With r2SCAN with spin-orbit coupling, we obtain for HgBeSe2 [I-42d] an overall share of the valence edge's spins on one axis in r2SCAN of 50 %, a spin splitting at the conduction edge in r2SCAN of 0.000 meV, a linear coefficient of the conduction edge's spin splitting in r2SCAN of 0.03 eV Å, a share of Rashba's pattern in the conduction edge's spins in r2SCAN of 0.00 % and a valley splitting of the valence edge in r2SCAN of 0.000 meV.